DFT results

Formula, System, Method, Remark, Result
amorphous GeSe2, "reaction Se-Se + H2S → Se-SH + H-Se of one molecule with one Se-Se bond, at one 2.36 Å bond picked as typical, with the attacked Se bonded to 1 Ge and 1 Se, and the leaving Se to 1 Se and 1 Ge at an angle of 101° to the bond", transition-state theory on r²SCAN+rVV10, not checked against measurements; a learned potential made the glass; other bonds change too; may be several orders of magnitude too high; the highest of 2 saddles; a higher saddle may lie on the way; no tunnelling or back reaction, "common logarithm of the rate constant in s⁻¹ at T = 25 °C, given a molecule neighboring the bond -17.4; log10 of the number of reactions per bond per second at 25 °C when equilibrated with the gas at 1 bar -20.0"
F diffusion toward the bulk at the Ni-terminated (100) face of δ-phase Ni2Si, "b < a < c setting, least strongly bound atom of a 9.6 nm⁻² F adlayer (5/cell), the rest staying adsorbed, lowest-energy surface site → lowest-energy site ≤ 2.15 Å deep", BEEF-vdW + harmonic transition-state theory on rescaled rev-vdW-DF2 geometries and vibrations, "not checked against measurements; the layer reconstructs the surface, and other reconstructions may be lower; metastable, as a structure with another adatom moved lies lower; the saddle leads to a state with another adatom moved", rate constant at 200 °C expressed as log₁₀(k/s⁻¹) -15.5; rate constant at 300 °C expressed as log₁₀(k/s⁻¹) -10.5; rate constant at 400 °C expressed as log₁₀(k/s⁻¹) -7.0